According to r2SCAN+rVV10, YInS3 [P21/m] has an average on-site force constant of Y of 138 N/m, an average on-site force constant of In of 148 N/m and an average on-site force constant of S of 116 N/m.